DFT results

Compound  System  Theory  Result
(101) surface of α-cristobalite SiO$_{2}$ with 4.9 Q³ silanols per nm²  reaction O-AlH2(NMe3)* + H2O → O-AlH(OH)(NMe3)* + H2 (co-reactant's ligand exchange; following O-H* + AlH3(NMe3) → O-AlH2(NMe3)* + H2; the grafted Al is bonded to one O of the surface), simulation box cross-sectional area: 1.63 nm2  r²SCAN+rVV10  vacuum-aligned highest occupied eigenvalue of the initial slab -6.73 eV; E$_{LUMO}$ of the slab vs. vacuum (before the step) -0.96 eV; Δμ$_{z}$ per cell at the TS relative to the surface before reaction (z along the outward normal) -0.12 e Å
hydroxylated monoclinic HfO2(-111), with 2.3 terminal OH and 2.3 bridging OH per nm²  reaction OH* + tBuOH → OtBu* + H2O (surface group's replacement), 1.31 nm² cell  r²SCAN+rVV10  vacuum-aligned highest occupied eigenvalue of the initial slab -7.02 eV; E$_{LUMO}$ of the slab vs. vacuum (before the step) -2.18 eV; Δμ$_{z}$ per cell at the TS relative to the surface before reaction (z along the outward normal) 0.40 e Å
bixbyite-structured Y$_{2}$O$_{3}$ (111) surface without adsorbates  etch step CH2F2(g) → CH2F (on 1 O and 1 Y) + F (on 3 Y) (CH2F2 breaking its C-F bond), simulation box with 1.94 nm² in-plane area  r²SCAN+rVV10  pre-reaction highest occupied energy level of the slab with respect to vacuum -5.72 eV; energy of the lowest unoccupied state of the initial slab, referenced to vacuum -2.22 eV; transition-state shift in the cell's outward dipole moment, referenced to the surface before the step 0.31 e Å